Simulation summary

With HSE06@PBE, we obtain for γ-Ca$_{2}$SiO$_{4}$ (Pnma, #62) (-4.5% biaxial strain in the (001) plane, other dimensions held) a computed band gap of 6.37 eV.